DFT results

Within r2SCAN, RaLuCuSe3 [P2_1/m, #11] is found to have a volume of 27.4 Å³/atom.